Simulation summary

| Crystal | Symmetry | System | Theory | Remark | Result |
|---|---|---|---|---|---|
| orthorhombic Co1 Si2 Y1 | Cmcm, No. 63 | - | DFT-PBEsol | - | D(E) averaged from about 0.2 eV below to about 0.2 eV above EF 0.490 states/eV per atom |
| SrZn2 | P4/nmm | - | DFT-r2SCAN | - | D(E) averaged from about 0.2 eV below to about 0.2 eV above EF 0.657 states/eV per atom; directionally averaged bare plasma frequency 4.553 eV; in-plane Drude plasma frequency 5.313 eV; intraband plasma energy for polarisation parallel to the c axis 2.397 eV; direction-averaged ρλ 14.06 10⁻¹⁶ Ω m²; in-plane ρλ product 10.35 10⁻¹⁶ Ω m² |
| hexagonal Au1 Lu1 Si1 | P63mc, No. 186 | using the LaAuSi cell parameters | DFT-PBEsol | - | D(E) averaged from about 0.2 eV below to about 0.2 eV above EF 0.442 states/eV per atom; directionally averaged bare plasma frequency 3.725 eV; in-plane Drude plasma frequency 3.961 eV; intraband plasma energy for polarisation parallel to the c axis 3.202 eV; direction-averaged ρλ 19.20 10⁻¹⁶ Ω m²; in-plane ρλ product 18.63 10⁻¹⁶ Ω m² |
| trigonal Cd2 Rh3 Sb1 | P-3m1, No. 164 | using the Rh3Zn2Sb cell parameters | DFT-PBEsol | - | D(E) averaged from about 0.2 eV below to about 0.2 eV above EF 0.576 states/eV per atom |
| orthorhombic Ga2 Ge1 In1 | Pmmm, No. 47 | - | DFT-HSE06 | doubtful: the k-mesh, or the interpolation on it, may be too coarse | D(E) averaged from about 0.2 eV below to about 0.2 eV above EF 0.393 states/eV per atom; Fermi velocity averaged over the Fermi surface 8.909 10⁵ m/s |
| WC-type ZrS | - | - | DFT-PBEsol | - | D(E) averaged from about 0.2 eV below to about 0.2 eV above EF 0.130 states/eV per atom |
| tetragonal In1 Mg2 Pd1 | P4/mmm, No. 123 | - | vdW-DF3-opt1 | - | D(E) averaged from about 0.2 eV below to about 0.2 eV above EF 0.319 states/eV per atom; Fermi velocity averaged over the Fermi surface 10.12 10⁵ m/s |
| hexagonal Ba1 Ga1 Zn1 | P-6m2, No. 187 | - | WC | - | D(E) averaged from about 0.2 eV below to about 0.2 eV above EF 0.919 states/eV per atom; Fermi velocity averaged over the Fermi surface 3.686 10⁵ m/s |
| tetragonal B1 La1 N1 Ti1 | P4/nmm, No. 129 | using the LaRuBN cell parameters | optPBE-vdW | - | D(E) averaged from about 0.2 eV below to about 0.2 eV above EF 0.984 states/eV per atom |
| trigonal Al3 Ir1 Mo3 Ru1 | P3m1, No. 156 | - | DFT-HSE06 | - | D(E) averaged from about 0.2 eV below to about 0.2 eV above EF 0.354 states/eV per atom |
| tetragonal As1 La1 Zr1 | P4/nmm, No. 129 | - | SCAN | - | D(E) averaged from about 0.2 eV below to about 0.2 eV above EF 0.799 states/eV per atom |
| orthorhombic Ag2 Pb1 S4 Sr1 | I222, No. 23 | using the SrAg2GeS4 cell parameters | DFT-PBEsol | - | D(E) averaged from about 0.2 eV below to about 0.2 eV above EF 0.448 states/eV per atom |
| trigonal Bi1 Ge2 Sc1 Se5 | P3m1, No. 156 | - | DFT (LDA) | - | D(E) averaged from about 0.2 eV below to about 0.2 eV above EF 0.257 states/eV per atom |
| tetragonal Co5 Fe4 | I4/mmm, No. 139 | - | DFT-PBEsol | - | D(E) averaged from about 0.2 eV below to about 0.2 eV above EF 0.933 states/eV per atom; spin polarisation near the Fermi level -19.71 %; Voigt–Reuss–Hill shear modulus 82.74 GPa; Hill-averaged Young's modulus 219.2 GPa; elastic tensor component C11 350.7 GPa; elastic tensor component C12 102.3 GPa |
| La5LuIn2N2 | I4/mmm | - | SCAN+rVV10 | - | D(E) averaged from about 0.2 eV below to about 0.2 eV above EF 0.463 states/eV per atom |
| hexagonal Au1 Cu6 Ge1 | P-6m2, No. 187 | - | r²SCAN-L | - | D(E) averaged from about 0.2 eV below to about 0.2 eV above EF 0.320 states/eV per atom |
| monoclinic ordered Sn0.5Ge0.5 | C2/m, No. 12 | - | DFT-r2SCAN | - | D(E) averaged from about 0.2 eV below to about 0.2 eV above EF 0.015 states/eV per atom |
| tetragonal ordered Hf0.75Ti0.25N | I4/mmm, No. 139 | - | optB88-vdW | - | D(E) averaged from about 0.2 eV below to about 0.2 eV above EF 0.358 states/eV per atom |
| Hg4SiGe3 | R3m | - | r²SCAN+SOC | - | D(E) averaged from about 0.2 eV below to about 0.2 eV above EF 0.431 states/eV per atom |
| cubic Al4 Hf1 Ta1 | F-43m, No. 216 | using the HfZrAl4 cell parameters | DFT-r2SCAN | - | D(E) averaged from about 0.2 eV below to about 0.2 eV above EF 0.466 states/eV per atom; directionally averaged bare plasma frequency 4.147 eV; direction-averaged ρλ 16.66 10⁻¹⁶ Ω m² |
| orthorhombic B4 Hf1 Sc1 | Immm, No. 71 | - | MS0 | - | D(E) averaged from about 0.2 eV below to about 0.2 eV above EF 0.189 states/eV per atom |
| tetragonal Si2 V1 Zr2 | P4/mbm, No. 127 | - | DFT-HSE06 | - | D(E) averaged from about 0.2 eV below to about 0.2 eV above EF 0.362 states/eV per atom |
| tetragonal Cd3 Pt1 | P4/mmm, No. 123 | - | HSE12s | - | D(E) averaged from about 0.2 eV below to about 0.2 eV above EF 0.271 states/eV per atom |
| MoRu2Ni | P-6m2 | - | r²SCAN+rVV10 | - | D(E) averaged from about 0.2 eV below to about 0.2 eV above EF 1.252 states/eV per atom; Fermi velocity averaged over the Fermi surface 3.235 10⁵ m/s |
| WSiC2 | R3m | - | sX-LDA | - | D(E) averaged from about 0.2 eV below to about 0.2 eV above EF 0.300 states/eV per atom; Fermi velocity averaged over the Fermi surface 4.363 10⁵ m/s |
| NiRhAl2 | P4/mmm | - | DFT-r2SCAN | - | D(E) averaged from about 0.2 eV below to about 0.2 eV above EF 0.533 states/eV per atom; Fermi velocity averaged over the Fermi surface 4.874 10⁵ m/s |
| rhombohedral La2 P1 Te1 | R-3m, No. 166 | - | r²SCAN+SOC | - | D(E) averaged from about 0.2 eV below to about 0.2 eV above EF 0.436 states/eV per atom; Fermi velocity averaged over the Fermi surface 5.195 10⁵ m/s |
| MgPt2Zn2Ga2 | R-3m | - | DFT-HSE06 | - | D(E) averaged from about 0.2 eV below to about 0.2 eV above EF 0.195 states/eV per atom |
| rhombohedral Ag1 Ni1 Sr1 Zn1 | R3m, No. 160 | - | DFT-r2SCAN | - | D(E) averaged from about 0.2 eV below to about 0.2 eV above EF 0.460 states/eV per atom; Fermi velocity averaged over the Fermi surface 5.545 10⁵ m/s |
| tetragonal Co2 Pd1 Pt5 | I4/mmm, No. 139 | uniaxial strain ε = -1.2% along [001] | AM05 | - | D(E) averaged from about 0.2 eV below to about 0.2 eV above EF 1.455 states/eV per atom; spin polarisation near the Fermi level -48.33 %; highest spin magnetic moment among all atomic sites 1.948 μB |
| cubic Cu1 Pt1 | Pm-3m, No. 221 | - | HISS | - | D(E) averaged from about 0.2 eV below to about 0.2 eV above EF 0.462 states/eV per atom; Fermi velocity averaged over the Fermi surface 6.410 10⁵ m/s |
| monoclinic Al2 C1 Fe2 La2 | C2/m, No. 12 | +0.8% biaxial strain parallel to (001) | DFT-PBEsol | - | D(E) averaged from about 0.2 eV below to about 0.2 eV above EF 0.750 states/eV per atom; strain energy 1.101 meV/atom; average in-plane stress (tensile positive) 1.212 GPa |